{"compound": "RuCp(CO) adsorbed on Ru(0001)", "method": "RPBE//rev-vdW-DF2", "remark": "the same calculation in rev-vdW-DF2 missed its lab check", "formation energy referenced to solid Ru and gas-phase CH₄, H₂O and H₂ [eV]": 7.52}
{"compound": "fluorine interstitial (F_i) in low-density amorphous InGaZnO₄, density 5.53 g/cc", "system": "at a site where it rests at charge -1 as a fluoride ion, with F bonded to Zn at 2.13 Å, In at 2.16 Å, In at 2.38 Å, Fermi level at the conduction band minimum, against ½F2", "method": "HSE06", "remark": "a learned potential made the glass; not checked against measurements; one site in one model", "defect formation energy E^f[X^q] for q = -1 [eV]": -3.20}
{"compound": "cyclic adsorbate cyclo[CH₂CH₂CH₂CH₂CH₂CH₂CH₂CH] on a Rh(111) slab", "method": "rev-vdW-DF2", "remark": "this method missed its lab check", "formation energy relative to CH₄(g) and H₂(g) [eV]": 5.22}
{"compound": "N adatom on Ir(111) precovered with 9.7 O atoms per nm²", "system": "1.03 nm² cell", "method": "r²SCAN+rVV10//rev-vdW-DF2", "remark": "the same calculation in rev-vdW-DF2 missed its lab check on clean surfaces; the layer rearranges into a higher form than its reference, and a lower one may exist; the search may have missed a lower arrangement of the layer", "formation energy relative to NH₃(g) and H₂(g) [eV]": 2.14, "adsorption energy difference from the bare surface (positive if weaker) [eV]": 1.62}
{"compound": "CCHCHCHCC on Mo(111)", "method": "r²SCAN+rVV10//rev-vdW-DF2", "remark": "the same calculation in rev-vdW-DF2 missed its lab check", "formation energy relative to CH₄(g) and H₂(g) [eV]": 5.40}
{"compound": "CHCHCHCCH adsorbed on Si-terminated MnP-type RhSi(011) (axes b < a < c)", "method": "rev-vdW-DF2", "remark": "this method missed its lab check", "formation energy relative to CH₄(g) and H₂(g) [eV]": 6.21}